Compound, Symmetry, Case, Method, "Nearest-neighbour distance of Cr in the bulk, charge state -1 [Å]", "q_Löwdin(Cr), bulk, defect charge -1 [e]", Hirshfeld magnetic moment of Cr in the bulk in charge state -1 [μB]
As1 Ga1, F-43m, "chromium on the gallium sublattice at the Ga core of an undissociated 60° perfect dislocation, Burgers vector 1/2⟨110⟩, line along ⟨110⟩, glide plane (111), core structure: glide set, with a 5/7 ring and a single period, one defect per 16.0 Å of line", r2SCAN meta-GGA, 2.46, 0.86, 3.57